Calculated properties

Crystal & Symmetry & System & Functional & Remark & Result \\
\hline
beta-Si3N4 & P63/m & Pb on Si's site, charge -1, spin 1/2, about Cs symmetry & HSE06 & this charge is never the stable one & total nitrogen spin population 0.65 electrons; total lead spin population 0.29 electrons; total silicon spin population 0.06 electrons \\
dissociation of adsorbed (CH3)3CNH2 into adsorbed CH3C(CH2)(CH3)NH2 and H on Cl-precovered Mo(110) (8.0 Cl atoms per nm²) & - & 1.12 nm² of surface per periodic cell & optB88-vdW//rev-vdW-DF2 & the same calculation in rev-vdW-DF2 missed its lab check on clean surfaces' barriers; the barrier may be too high, as the path starts above the reactants' lowest state & ETS relative to the gas-phase reactant 1.01 eV; transition-state destabilization relative to the clean surface, both energies referenced to the gas (positive = less stable) 1.70 eV \\
bare TiO2(110) in the rutile structure & - & ordered monolayer of the carboxylic acid C11H5F17O2 (R-COOH → RCOO* + H*, R = 1H,1H,2H,2H-perfluorodecyl, H* on a surface anion), coverage 2.61 molecules nm⁻², 1 per surface cell & rev-vdW-DF2 & this kind of calculation missed its lab check; sensitive to the slab's thickness & monolayer height, measured from the uncoated surface's highest atom to the molecules' highest atom with H omitted 10.9 Å \\
Y substituting for W in amorphous W2C & - & mean of the per-site values & r2SCAN & a learned potential made the glass & net Bader charge of Y 1.52 e; volume enclosed by the zero-flux surfaces around Y 12.6 Å3; Y magnetic moment 0 μ_B; distance from Y to its nearest neighbor 2.38 Å \\
monoclinic ZrO2 & P21/c & vanadium (V, which isn't a vacancy) on Zr's site, charge 0, spin 1/2, about C1 symmetry, nucleus: O with 3 Zr at 2.14 to 2.34 Å and 1 V at 2.23 Å, 2.23 Å from the atom with the most spin & r2SCAN on HSE06 geometries & in a test radical the isotropic part was over 25% off the all-electron value & isotropic hyperfine interaction with the oxygen-17 nucleus 0.56 MHz; A_dip(¹⁷O) (A∥ = A_iso + 2A_dip) -1.90 MHz \\
interstitial O near the interface of SiO2 with the polar 4H-SiC faces, (0001) and (000-1) & - & a-SiO2 on 4H-SiC(000-1), C face, interface 2, 5.0 Å into the SiO2, neighbours 2 Si at q = 0, 2 Si at q = -2 & HSE06 & one site in one model; the defect moves or rebonds away from this site; its depth differs with its charge & total spin magnetisation in charge state -2 0.00 μ_B; shortest bond length of the O atom, to Si, charge state -2 1.609 Å; intrinsic atomic orbital (IAO) partial charge of O in charge state -2 -0.90 e \\
AlN(10-10), with one NH2 on each top Al and one H on each top N & - & Zr atom (in C9H17N2Zr; bonded to 2 N and 5 C, and to 2 N of the surface) of the adsorbed product of the step N-H* + ZrCp(NMe2)3 → N-Zr(C5H5)(NMe2)2* + HNMe2, coverage 1.08 per nm² & PBEsol ΔSCF on r2SCAN+rVV10 geometries & not checked against measurements; the product may have lower forms; less sure for a transition metal in a compound & ΔEB Zr 3d5/2 relative to ZrCp(NMe2)3 in the gas phase, Zr with 3 N and 5 C neighbours -1.13 eV \\
reaction of SiCl4 with CH3SH to form SiCl3SCH3 and HCl in the gas phase & - & - & PW6B95-D3(BJ)//ωB97X-D3(BJ) & - & ΔrH(298 K) 23.2 kJ mol⁻¹ \\
silicon monovacancy near the interface of Al2O3 with the (001) face of silicon & - & 0.2 Å into the Si from interface 1, the upper (001) face of Si against Al2O3, at a site bonded to 2 O + 2 Si & HISS & one site in one model; includes a wider rearrangement of the stack; the carrier is trapped on other atoms nearby; its rebonding leaves an atom further out short of a bond; not converged with the cell's size; the same calculation in HSE06 missed its lab check & Hubbard U of the defect level, U_eff, with q = -1 as the middle charge state -0.23 eV \\
diffusion of the Si vacancy along the coincidence interface of tetragonal MoSi2(110) with Ti(0001) & - & 4:9 surface unit cells, twist angle 0.1°, in-plane strain in Ti of 2.8% and 2.5% & r2SCAN & this method missed its lab check; an idealized interface & segregation energy referenced to the identical defect in bulk MoSi2 (negative values favor segregation) -1.27 eV \\
antipolar Pbca-ZrO2 with 6.25% of the host cations replaced by strontium and 3.12% of the oxygen sites left vacant to compensate & - & Zr30Sr2O62 SQS supercell, one configuration, matched to the polar phase's (111) plane at +2% biaxial strain, own lowest-energy orientation & r2SCAN & not checked against measurements & excess energy over the monoclinic thin film -19.3 meV per formula unit \\
hydroxyl-covered (0001) face of alpha-Al2O3 with 15.3 bridged OH groups/nm² & - & band of the O-H stretch of hydrogen-bonded OH bonded to two Al (the higher in wavenumber of 2 such; one mode per cell) at the reacting site after the step O-H* + O-HfCl3* → (O)2HfCl2* + HCl (earlier: HfCl4 binds at O-H and loses Cl as HCl), cell covering 1.4 square nanometres & r2SCAN+rVV10 & such values missed their lab check in r2SCAN+rVV10; the product may have lower forms; rough for a hydrogen-bonded group & anharmonic wavenumber ν̃_anh (Morse approximation) 3454 cm^-1 \\
clean GaAs(110) & - & reaction PH2C(CH3)3(g) → PHC(CH3)3* + H* (dissociative adsorption; PHC(CH3)3 goes to the Ga atom and H to the As atom) at two bonded surface atoms (bare Ga and bare As), 1.35 nm² cell & r2SCAN+rVV10 & - & TS distance between the P and Ga atoms that become bonded 2.36 Å; TS distance between the H and As atoms that become bonded 1.70 Å; R(P-H) in the transition-state geometry, bond broken 1.90 Å; lower-bound estimate of the transition structure's imaginary frequency 726 cm^-1 \\
amorphous indium-gallium oxide (1:5 In:Ga) & - & O atom (bonded to 1 In and 2 Ga; 2.60 Å from the defect) at interstitial H (charge -1; as H on metal; nearest metals Ga at 1.6 Å, Ga at 1.7 Å, Ga at 2.7 Å, Ga at 3.1 Å and Ga at 3.1 Å) & r2SCAN & such values missed their lab check; a learned potential made the glass; usually not the lowest form at this charge & ¹⁷O quadrupolar coupling constant C_Q 5.61 MHz; EFG tensor asymmetry 0.69 \\
cubic Y2O3 & Ia-3 & Ca on Y's site next to F on O's site, in its lowest form at each charge & HSEsol & not checked against measurements & (+/0) level relative to the valence band maximum 0.29 eV; d(ET − EV)/dp, +1/0 level -8 meV/GPa; linear pressure coefficient of E_CBM − ε(+1/0) 35 meV/GPa \\
S-substituted tetragonal HfO2 (P42/nmc) with S on 1.56% of the anion sites & - & fully relaxed Hf32O63S supercell & r2SCAN+rVV10 & not checked against measurements; the tetragonal cell is distorted, and is tetragonal only on average & calculated energy gap (counting any defect levels) 4.26 eV \\
amorphous gallium-zinc oxide (2:1 Ga:Zn) & - & O atom (bonded to 3 Ga at 1.89 to 2.08 Å), defect-free, melt-quenched sample 7 & HSE06 on r2SCAN geometries & such values missed their lab check; a learned potential made the glass & ¹⁷O quadrupolar coupling constant C_Q 5.54 MHz \\
In-Ga-Zn oxide (amorphous, 1:3:6 metal atomic ratio) & - & In atom (bonded to 6 O; 3.61 Å from the defect) at an O vacancy (charge +2; the missing O was bonded to 1 Ga and 3 Zn; nearest metals Zn at 1.7 Å, Ga at 2.3 Å, Ga at 2.6 Å, Zn at 2.8 Å and Zn at 2.8 Å) & r2SCAN & not checked against measurements; a learned potential made the glass; includes a lasting rearrangement of the glass; without the cell's charged background, about 0.2 eV higher per unit of positive charge; with the core hole its sign may differ & initial-state indium 1s core-electron binding energy minus its mean value in the film without defects -0.10 eV; ΔEB(In 1s, initial state) with respect to the same site in the defect-free cell -0.12 eV \\
boron nitride (BN) & F-43m & vacancy on the B sublattice paired with C incorporated on the B sublattice, charge -1, spin 1/2, about Cs symmetry, nucleus: N with 3 B at 1.51 to 1.52 Å, with the most spin & r2SCAN on HSE06 geometries & in a test radical the isotropic part was over 25% off the all-electron value & isotropic ¹⁴N hfcc 64.6 MHz; axial part b of the ¹⁴N hyperfine interaction (A∥ = a_iso + 2b) 32.1 MHz \\
the intermediate in the aqueous cleavage of the Si-O bond of Si(CH3)(OH)2-OSiH3 (a cluster model of a low-k organosilicate) by HF & - & 1 further explicit water, etchant at 1 mol/L, associative path; at this point: adduct & ωB97M-V/SMD//B3LYP-D4 & - & Wiberg bond order between the central Si and the leaving O 0.57; intrinsic atomic orbital (IAO) charge on the Si center 1.84 e; q_IAO(leaving O) -1.05 e; WBI(Si–F, new bond) 0.47 \\
h-BN-like Zn0.67Mg0.33O with 4.17% In and 2.08% compensating vacancies on the cation sublattice, constrained to be planar & - & zero external stress, random alloy modelled by one Zn29Mg16In2O48 SQS & r2SCAN & not checked against measurements & energy relative to the wurtzite-type (B4) structure 26.3 meV per formula unit \\
In-Ga-Zn oxide (amorphous, 2:3:1 metal atomic ratio) & - & O atom (bonded to 2 In and 1 Ga; 3.32 Å from the defect) at an O vacancy (charge +2; the missing O was bonded to 2 In and 1 Ga; nearest metals In at 1.7 Å, Ga at 2.1 Å, In at 2.5 Å, Ga at 2.8 Å and Zn at 3.0 Å) & r2SCAN & not checked against measurements; a learned potential made the glass; includes a lasting rearrangement of the glass; without the cell's charged background, about 0.2 eV higher per unit of positive charge; with the core hole its sign may differ & initial-state oxygen 1s core-electron binding energy minus its mean value in the film without defects -0.39 eV; ΔEB(O 1s, initial state) with respect to the same site in the defect-free cell -0.13 eV \\
H_i in a-In-Ti-O (In:Ti = 5:1) & - & mean over 10 sites with 3 In around the hydroxyl's O, Fermi level at the conduction band minimum, against ½H2 & HSE06 & a learned potential made the glass; not checked against measurements; single trapped electrons weren't searched, and may be lower in hybrids & formation energy in charge state +1 -0.72 eV \\
gaseous WHCl5 & - & name: pentachlorohydridotungsten & binary-encounter-Bethe (BEB) theory on G0W0 levels//ωB97X-D3(BJ) & not checked against measurements & total EI cross section (12 eV) 0.386 Å²; total EI cross section (15 eV) 3.11 Å²; total EI cross section (20 eV) 8.87 Å²; total EI cross section (30 eV) 16.1 Å²; total EI cross section (50 eV) 21.6 Å²; total EI cross section (70 eV) 22.4 Å² \\
(101) surface of α-cristobalite SiO2 with 4.9 Q³ silanols per nm² & - & reaction Ta-O-H* + InMe3 → Ta-O-InMe2* + CH4 (next cycle's ligand exchange; following O-H* + TaCl5 → O-TaCl4* + HCl and then O-TaCl4* + H2O → O-TaCl3(OH)* + HCl and then O-TaCl3(OH)* + H2O → O-TaCl2(OH)2* + HCl and then O-TaCl2(OH)2* + H2O → O-TaCl(OH)3* + HCl and then O-TaCl(OH)3* + H2O → O-Ta(OH)4* + HCl; the grafted Ta is bonded to one O and one OH of the surface), calculated in a cell of 1.63 square nanometers & HSE06-D3(BJ)//r2SCAN+rVV10 & - & calculated initial band gap Eg of the thin slab with its surface states 6.96 eV; slab HOMO energy vs. vacuum before reaction -8.42 eV; E_LUMO − E_vac of the slab before reaction -1.46 eV; calculated thin-slab band gap including surface states after the reaction and removal of any gaseous product 5.76 eV; slab HOMO energy vs. vacuum after reaction (any gas-phase product removed) -7.06 eV; position of the reacted slab's lowest empty electronic state relative to E_vac after release of any product gas -1.29 eV \\
V_O close to the interface in SiO2/Si(001) model 3 & - & 0.9 Å into the Si from interface 1, total charge 0, reaction: Si-Si + H2O → Si-OH + H-Si & HISS + transition-state theory with a kT/h prefactor & one path at one site in one model; the bonds that change differ from those named; not checked against measurements & log10(k_rev/s⁻¹) with zero-point energy correction at 125 °C -8.0; log10(k_rev/s⁻¹) with zero-point energy correction at 400 °C 0.7 \\
amorphous indium-zinc oxide (2:1 In:Zn) & - & O atom (bonded to 4 In at 2.07 to 2.22 Å), defect-free, melt-quenched sample 4 & r2SCAN & such values missed their lab check; a learned potential made the glass; the sign means little, as η is near 1 & ¹⁷O quadrupolar coupling constant C_Q 1.38 MHz; EFG tensor asymmetry 0.91 \\
TaC & Fm-3m & Cd migration by the vacancy mechanism, on C's site, paired with a vacancy of C, rich limits set by the pure elements or spontaneous vacancies, ignoring other compounds & r2SCAN & this method missed its lab check; diffusion in real samples may be far faster & Q with thermal equilibrium vacancies (Ta-rich limit) 3.00 eV; Q with thermal equilibrium vacancies (C-rich limit) 3.63 eV \\
F-covered InP(110) at a coverage of 20.4 F atoms/nm², starting from the clean surface & - & simulation cell with a 1.47 nm² cross-section parallel to the surface & HSE06//r2SCAN+rVV10 & a rebuilt layer, which a real surface needn't reach; r2SCAN+rVV10 missed its lab check on level shifts & highest occupied state of the slab's upper half relative to the vacuum level -7.28 eV; conduction band edge of the slab's upper half on the absolute (vacuum) scale -4.93 eV \\
HF2⁻-induced splitting of Ga(OH)2(H2O)-AsH2 (GaAs model cluster) at its Ga–As bond under aqueous conditions & - & explicit solvation by 3 further H2O, 1 mol dm⁻³ etchant, mechanism in which the metal first coordinates the new ligand & r2SCAN-D4/SMD//B3LYP-D4 & this method missed its lab check; includes the metal's uptake of water; the metal may hold too few waters & ΔG(IM2) relative to isolated reactants (bond unbroken, new metal-bound group other than H₂O, T = 25 °C) 4.6 kJ mol⁻¹ \\
the reaction Rh(MeCp)(chd)* → Rh(MeCp)* + chd* on Rh(211) precovered with 1.7 (MeCp) per nm² & - & 1.78 nm² cell, chd: 1,3-cyclohexadiene & RPBE//rev-vdW-DF2 & the layer has a lower arrangement that the search missed; DFT didn't follow the whole path; the clean surface's value is doubtful; it binds differently on the clean surface & transition-state destabilization relative to the clean surface, both energies referenced to the gas (positive = less stable) 2.73 eV \\
amorphous indium-zinc oxide (5:1 In:Zn) & - & O atom (bonded to 3 In; to 3 In and 1 Zn without the defect; 3.71 Å from the defect) at an O vacancy holding one H (charge +1; as H on metal; the missing O was bonded to 1 In and 2 Zn; nearest metals Zn at 1.8 Å, Zn at 1.9 Å, In at 2.0 Å, In at 3.2 Å and In at 3.7 Å) & r2SCAN & such values missed their lab check; a learned potential made the glass & ¹⁷O quadrupolar coupling constant C_Q 5.49 MHz; EFG tensor asymmetry 0.07 \\